Simulation summary

monoclinic In2Ga2PNAs2 (Pm) by MS1 => energy of mixing from InGaNAs and InGaPAs in the Pmn21 structure 25.88 meV/atom